Computed values

compound	symmetry	case	theory	remark	result
BaSb	C2/m	-	HSE06	-	density of states N(E) averaged over approximately EF ± 0.2 eV 0.087 states/eV per atom
tantalum disulfide (TaS2)	R-3m	-2.4% biaxial strain in (0001), no Poisson relaxation	r2SCAN+rVV10	-	density of states N(E) averaged over approximately EF ± 0.2 eV 0.437 states/eV per atom; average band velocity magnitude at EF 5.847 10⁵ m/s; strain energy 16.20 meV/atom; ⟨σ∥⟩ (tension positive) -5.631 GPa
YMn2Hg	R3m	-	PBEsol+SOC	doubtful: a missing or small moment may come from starting with too little spin, or none	density of states N(E) averaged over approximately EF ± 0.2 eV 1.108 states/eV per atom; max. atomic spin moment ms 0.005 μB
Zr6WPt	I4/mmm	under an applied pressure of 4.5 GPa	PBEsol	-	density of states N(E) averaged over approximately EF ± 0.2 eV 1.036 states/eV per atom
V3W	P4/mmm	-	HISS+SOC	-	density of states N(E) averaged over approximately EF ± 0.2 eV 0.845 states/eV per atom; average band velocity magnitude at EF 5.537 10⁵ m/s
La2GaAl2Ge	P-6m2	+1% biaxial strain in the (0001) plane	PBEsol	-	density of states N(E) averaged over approximately EF ± 0.2 eV 0.453 states/eV per atom; strain energy 2.501 meV/atom; ⟨σ∥⟩ (tension positive) 1.677 GPa
NbRh	P4/mmm	-	optB88-vdW	-	density of states N(E) averaged over approximately EF ± 0.2 eV 0.854 states/eV per atom; average band velocity magnitude at EF 5.915 10⁵ m/s
SnSiGe2	R3m	+3% biaxial strain in (0001), no Poisson relaxation	HSE06	-	density of states N(E) averaged over approximately EF ± 0.2 eV 0.019 states/eV per atom
Pt3IrSi2	Cm	-	optB86b-vdW	-	density of states N(E) averaged over approximately EF ± 0.2 eV 0.187 states/eV per atom
PtPbBiO6	P312	+2.4% biaxial strain in (0001), no Poisson relaxation	r2SCAN+rVV10	-	density of states N(E) averaged over approximately EF ± 0.2 eV 0.379 states/eV per atom
La2Y2PSbBi2	P2/m	ε_biax = -1.2% in the (100) plane	HSE06	-	density of states N(E) averaged over approximately EF ± 0.2 eV 0.087 states/eV per atom; strain energy 2.895 meV/atom; ⟨σ∥⟩ (tension positive) -1.264 GPa
YNiRh	P-6m2	-	PBEsol	doubtful: the average over energy may be far from the value at the Fermi level itself, and can even change the other way	density of states N(E) averaged over approximately EF ± 0.2 eV 0.579 states/eV per atom
LaIr3Pt2	P6/mmm	-	TM	-	density of states N(E) averaged over approximately EF ± 0.2 eV 0.801 states/eV per atom
gold (Au)	Fm-3m	-	GW (G₀W₀@PBE)	-	density of states N(E) averaged over approximately EF ± 0.2 eV 0.269 states/eV per atom; average band velocity magnitude at EF 14.23 10⁵ m/s
In2Ga3As3Bi2	R3m	on the lattice of In2Ga3As3Sb2	N12	-	density of states N(E) averaged over approximately EF ± 0.2 eV 0.109 states/eV per atom
GaAlNP	P2221	-	LDA	-	density of states N(E) averaged over approximately EF ± 0.2 eV 0.081 states/eV per atom